We ran PBEsol on a substitutional In impurity at the Sn site (In_Sn) in tetragonal Rh-Sn compound RhSn2 in I4/mcm (1 out of 16) and found that its substitution energy is 0.12 eV.
When a substitutional Zr impurity at the Ti site (Zr_Ti) in cubic Ti-Ta-Cr compound TiTaCr4 in F-43m (1 out of 4) is calculated with HSE06, the substitution energy is 0.60 eV.